{"formula": "magnesium silicide", "sg": "Fm-3m", "xc": "r2SCAN + spin-orbit coupling", "remark": "The undoped crystal's own electrons and holes change the coefficient by 10 μV/K or more up to 10¹⁹ per cm³ at 600 K and up to 10¹⁹ at 900 K, and the second set's often at heavier doping and lower temperature too. Those values, of which some even have their sign reversed, hang on the gap, and on giving electrons and holes the same relaxation time. r2SCAN usually makes a gap too narrow. HSE06 gives these bands a gap of 0.55 eV", "Seebeck coefficient at zero doping and T = 300 K [uV/K]": -99, "Seebeck coefficient at zero doping and T = 600 K [uV/K]": -30, "Seebeck coefficient at zero doping and T = 900 K [uV/K]": -23}
{"formula": "black phosphorus", "sg": "Cmce", "xc": "r2SCAN + spin-orbit coupling", "remark": "The undoped crystal's own electrons and holes change the coefficient by 10 μV/K or more up to 10¹⁹ per cm³ at 300 K, up to 10¹⁹ at 600 K and up to 10²⁰ at 900 K, and the second set's often at heavier doping and lower temperature too. Those values, of which some even have their sign reversed, hang on the gap, and on giving electrons and holes the same relaxation time. r2SCAN can close a real gap. HSE06 gives these bands a gap of 0.41 eV", "undoped a-axis Seebeck coefficient at 300 K [uV/K]": 34, "undoped a-axis Seebeck coefficient at 600 K [uV/K]": -91, "undoped a-axis Seebeck coefficient at 900 K [uV/K]": -134, "intrinsic Seebeck coefficient along the b axis at 300 K [uV/K]": -81, "intrinsic Seebeck coefficient along the b axis at 600 K [uV/K]": -88, "intrinsic Seebeck coefficient along the b axis at 900 K [uV/K]": -78}
{"formula": "Ba3(PSe4)(PO4)", "sg": "P-1", "xc": "r2SCAN + spin-orbit coupling", "Seebeck coefficient at zero doping and T = 900 K [uV/K]": -286}
{"formula": "indium phosphide", "xc": "HSE06 + spin-orbit coupling", "Seebeck coefficient at zero doping and T = 900 K [uV/K]": -478}